First-principles data

r2SCAN run on Y3Ti5CdSi6 (space group P31m) (remark: doubtful: it includes the strain energy of another functional's geometry) finished: alloy formation enthalpy from the P-3m1 parent compounds YTi2Si2 and YCd2Si2 = -1.531 meV atom⁻¹